DFT (r2SCAN) predicts that a Gd contact to GaP (110) has a specific interfacial energy of -2.70 J m⁻².

r2SCAN+rVV10 gives a tetragonal TiAlN2 (110) [rock salt (100)]/rhombohedral KDyS2 (10-14) stack a shortest nearest-neighbour distance across the interface of 2.39 Å and an interface dipole potential step ΔV of 0.09 eV.

r2SCAN+rVV10 with HSE06 band edges predicts that a film of cubic Ag2MoO4 (110) on cubic ZnSe2 (110) has a valence band offset of Ag2MoO4 with respect to ZnSe2 of -1.45 eV and a conduction band offset of Ag2MoO4 with respect to ZnSe2 of 0.39 eV.

r2SCAN+rVV10 predicts that a Mn5Si3-type Ti5Si3 (10-10)/tetragonal Zr3GeO8 (001) stack (remark: this method failed a lab check: work of separation) has an ideal work of separation of 3.09 J m⁻².

r2SCAN+rVV10 gives a monoclinic CuAl (001)/tetragonal CaHCl (001) stack (remark: this method failed a lab check: work of separation) an ideal work of separation of 0.41 J m⁻².

DFT (r2SCAN) predicts that a TiSi2 contact to ZnSe (001) has a specific interfacial energy of 1.14 J m⁻².

r2SCAN+rVV10 gives a tetragonal Ni3P (100)/cubic SrTiO3 (100) stack a shortest nearest-neighbour distance across the interface of 1.88 Å and an interface dipole potential step ΔV of 0.48 eV.

hybrid DFT (HSE06) gives F-43m CdS(110) on F-43m InP(110) (remark: this method missed its lab check) a conduction band offset of CdS with respect to InP of -0.18 eV. In the lab, the interface of CdS with InP shows a conduction band offset of 0.56 eV (InP's edge is the higher).

r2SCAN+rVV10 gives a cubic LaMg2 (111)/trigonal InSiTe3 (0001) stack (remark: this method failed a lab check: work of separation) an ideal work of separation of 1.81 J m⁻².

r2SCAN with HSE06 band edges gives a Mg contact to Si (001) an n-type Schottky barrier of 0.24 eV and a p-type Schottky barrier of 0.88 eV. As measured, Mg on Si has a Schottky barrier for electrons of 0.4 eV (n-type) and a Schottky barrier for holes of 0.56 eV (single crystal, (111) face, p-type, C-V).

r2SCAN+rVV10 predicts that a monoclinic HfSe3 (001)/cubic CsH (100) stack has an ideal work of separation of 0.32 J m⁻², a shortest nearest-neighbour distance across the interface of 3.56 Å and an interface dipole potential step ΔV of 1.94 eV.

r2SCAN with HSE06 band edges gives Tm on In2AsP(001) (remark: this method failed a lab check: a barrier's change between two contacts on one III–V crystal; this method failed a lab check: a barrier's change between two nitrides or other such compounds on Si or Ge; 4f levels left out) an n-type Schottky barrier of -0.26 eV and a p-type Schottky barrier of 1.01 eV.